Calculated properties

When Hg1 Pt3 S4 (P2/m, monoclinic) is calculated with r²SCAN, the K0 is 85 GPa.